compound & case & functional & remark & thermochemical onset at 0 K [eV] \\
\hline
gas-phase dissociative ionization e⁻ + c-C4H2F6 → C4H2F5 (SMILES F[C]1CC(F)(F)C1(F)F) + F⁺ + 2 e⁻ & parent molecule: 1,1,2,2,3,3-hexafluorocyclobutane & r²SCAN-D4//ωB97X-D3(BJ) & - & 22.41 \\
gas-phase dissociative ionization e⁻ + Mo(cod)(CO)3 → Mo(cod)(CO)2⁺ + CO + 2 e⁻ & cod: 1,5-cyclooctadiene & PBE0-D3(BJ)//ωB97X-D3(BJ) & not checked against measurements & 8.42 \\
the gas-phase dissociative electron attachment e⁻ + InH2(NiPr2) → InH(NiPr2) + H⁻ & - & B2GP-PLYP-D3(BJ)//ωB97X-D3(BJ) & not checked against measurements & 2.42 \\
gas-phase electron-impact dissociative ionization e + N$_2$O → NO⁺ + N + 2e & parent molecule: nitrous oxide & r²SCAN-D4//ωB97X-D3(BJ) & - & 14.72 \\
electron-induced heterolytic cleavage LaOCl → LaO⁺ + Cl⁻ in the gas phase & - & CCSD(T)//ωB97X-D3(BJ) & not checked against measurements & 6.51 \\
the gas-phase dissociative ionization e⁻ + Zr(NH2)4 → Zr(NH2)3⁺ + NH2 + 2 e⁻ & - & B2GP-PLYP-D3(BJ)//ωB97X-D3(BJ) & not checked against measurements & 9.99 \\
dissociation of an isolated WI$_5$ molecule into WI$_4$ and I⁻ upon capture of a free electron & - & CCSD(T)//ωB97X-D3(BJ) & not checked against measurements & -1.82 \\
gas-phase dissociative ionization e⁻ + TiCl(OMe)2 → TiCl(OMe)⁺ + OCH3 + 2 e⁻ & - & B2GP-PLYP-D3(BJ)//ωB97X-D3(BJ) & not checked against measurements & 11.76 \\